DFT results

Compound & Symmetry & Theory & Average Bader charge of Fr [e] & Average Bader charge of Au [e] & Average Bader charge of Br [e] \\
\hline
Fr2AuBr & R-3m & r2SCAN+rVV10 & 0.81 & -0.79 & -0.84 \\